compound & symmetry & system & theory & remark & surface energy [J/m2] \\
\hline
tetragonal ZnAs$_2$ (zinc arsenide) & I4$_1$22 & (3 2 1) facet & r2SCAN+rVV10 & may be polar & 0.8 \\
tetragonal Fe$_2$Al$_3$Si (iron aluminum silicide) & P4mm & (1 0 3) facet & DFT-r2SCAN & - & 1.9 \\
(10$\bar{1}$1) mu-Nb$_6$Fe$_7$ surface & - & - & DFT-r2SCAN & - & 2.7 \\
(1 0 5) tetragonal Fe-Co compound Fe$_2$Co surface & I4/mmm & - & DFT-r2SCAN & - & 2.8 \\
orthorhombic Gd$_{11}$InAl$_{20}$O$_{48}$ (gadolinium indium aluminum oxide) & F222 & (0 1 1) facet & DFT-r2SCAN & may be polar & 2.4 \\
(1 0 3) tetragonal Ag$_2$ZnGeSe$_4$ surface & I$\bar{4}$ & - & r2SCAN+rVV10 & - & 0.6 \\
(11$\bar{2}$0) Chevrel-phase NaMo$_6$Se$_8$ surface & - & - & DFT-r2SCAN & - & 0.4 \\
B2 Ir5 Mg2 Zn1 & P4/mbm, No. 127 & (210) facet & DFT-r2SCAN & - & 2.1 \\
hexagonal AgCuAl$_2$O$_4$ (silver copper aluminum oxide) & P$\bar{6}$m2 & (10$\bar{1}$0) facet & r2SCAN+rVV10 & - & 1.3 \\
monoclinic CuHg$_2$InSe$_4$ (copper mercury indium selenide) & Cm & (2 0 $\bar{1}$) facet & r2SCAN+rVV10 & - & 0.3 \\
monoclinic NiGa$_{15}$Bi$_8$P$_8$ (nickel gallium bismuth phosphide) & C2 & (2 0 $\bar{1}$) facet & r2SCAN+rVV10 & - & 0.9 \\
(0 2 1) orthorhombic Ru-Ir compound Ru$_5$Ir$_3$ surface & Pmm2 & - & DFT-r2SCAN & - & 3.0 \\
hexagonal Cu$_6$AuGe (copper gold germanide) & P$\bar{6}$m2 & (20$\bar{2}$1) facet & DFT-r2SCAN & - & 1.3 \\
rhombohedral PbMgF$_6$ (lead magnesium fluoride) & R$\bar{3}$ & (10$\bar{1}$1) facet & r2SCAN+rVV10 & perhaps lowered by a distortion & 0.8 \\
orthorhombic Hf$_2$ZrAs (hafnium zirconium arsenide) & Cmcm & (0 1 1) facet & DFT-r2SCAN & - & 2.0 \\
tetragonal ScZrN$_2$ (scandium zirconium nitride) & P4/mmm & (0 0 1) facet & DFT-r2SCAN & - & 1.6 \\
CsNdZnTe3 & Cmcm & (130) surface & DFT-r2SCAN & - & 0.2 \\
(10$\bar{1}$0) hexagonal W-Co compound WCo$_7$ surface & P$\bar{6}$m2 & - & DFT-r2SCAN & - & 2.4 \\
(1 1 0) tetragonal LiBS$_2$ surface & I$\bar{4}$2d & - & DFT-r2SCAN & - & 0.3 \\
rhombohedral LiSnBr$_3$ (lithium tin bromide) & R3c & (11$\bar{2}$6) facet & r2SCAN+rVV10 & - & 0.2 \\
(1 2 1) orthorhombic Ti-Pd-Cu compound TiPd$_2$Cu surface & Pmmn & - & DFT-r2SCAN & - & 1.9 \\
LiRhGa2 & Fm-3m & (221) surface & DFT-r2SCAN & - & 1.0 \\
rhombohedral Ba$_3$Mo$_2$O$_9$ (barium molybdenum oxide) & R$\bar{3}$c & (11$\bar{2}$6) facet & DFT-r2SCAN & - & 0.6 \\
monoclinic ThHfNb$_2$C$_4$ (thorium hafnium niobium carbide) & P2/m & (1 0 $\bar{1}$) facet & DFT-r2SCAN & - & 1.2 \\